- Cs₂In₂Sb₂As in P2₁/c: PBEsol bulk modulus B 18 GPa
- Ni3CoO4 in Cmmm: r²SCAN+U bulk modulus B 208 GPa
- Pd₂GaSn₃ in R3m: r²SCAN bulk modulus B 93 GPa
- ZrTa2O7 in Cm: r²SCAN bulk modulus B 187 GPa
- Ti₂CuHg in P4mm: r²SCAN bulk modulus B 121 GPa
- HgAl2SiAs4 in I-42m: r²SCAN+rVV10 bulk modulus B 76 GPa
- MgPt in R3̄m: r²SCAN bulk modulus B 130 GPa
- WSi₂ (tungsten disilicide) in C2/m: PBEsol bulk modulus B 233 GPa; vs experimental value: WSi2 (I4/mmm): bulk modulus 222 GPa
- Sn2SbTe in R-3m: r²SCAN+rVV10 bulk modulus B 34 GPa
- Ga4As2O9 in Pmc21: r²SCAN bulk modulus B 118 GPa
- Tl₂Ta₄O₁₁ in C222₁: r²SCAN bulk modulus B 189 GPa
- Ca₂BCN in Cmcm: r²SCAN bulk modulus B 88 GPa
- FeNiP in P6̄2m: r²SCAN bulk modulus B 170 GPa
- TiMn₂Co₄Sb₃ in I4̄m2: r²SCAN bulk modulus B 146 GPa
- Sr₃LaO₄ in P4/mmm: r²SCAN+rVV10 bulk modulus B 107 GPa
- Gd₂₅Mo₃O₄₈ in R3̄: r²SCAN bulk modulus B 147 GPa